Simulation summary

fluorosilicate glass (SiOF) with 7% F (modelled as Si36F8O68), one N2 molecule, at one cell's bottleneck, in a ring of 11 Si and 11 O atoms, centred 2.09 Å from the nearest atom of the undisturbed glass, closest contact N to O 2.66 Å
functional: r2SCAN on r2SCAN+rVV10 geometries
remark: not checked against measurements; the glass is a bond-switching model
barrier to permeation (highest point of the easiest path through the glass, relative to the free gas): 0.78 eV
barrier to diffusion (highest point of the easiest path through the glass, relative to the lowest site): 0.82 eV

reaction Ni(acac)* → Ni(CH3C(O)CHC(CH2)O)* + H* on Ni/Si-terminated NiSi(111), acac: acetylacetonate
functional: RPBE//rev-vdW-DF2
remark: the barrier may be far too high, as the path may not begin at the reactant's lowest pose
activation barrier from the adsorbed reactant: 1.26 eV

the gas-phase protolysis AlCl3 + HCOOH → Al(HCOO)Cl2 + HCl
functional: ωB97M-V//ωB97X-D3(BJ)
reaction enthalpy at 298 K: -55.5 kJ/mol
Gibbs energy of reaction at 100 °C and 1 bar: -45.2 kJ/mol
Gibbs energy of reaction at 200 °C and 1 bar: -42.6 kJ/mol
Gibbs energy of reaction at 300 °C and 1 bar: -40.2 kJ/mol
Gibbs energy of reaction at 400 °C and 1 bar: -37.9 kJ/mol

the reaction SiCl2I* → SiClI* + Cl* on Co/Si-terminated CoSi(100)
functional: r2SCAN+rVV10//rev-vdW-DF2
remark: the same calculation in rev-vdW-DF2 missed its lab check; the slab's lower magnetic state isn't used
activation barrier from the adsorbed reactant: 0.21 eV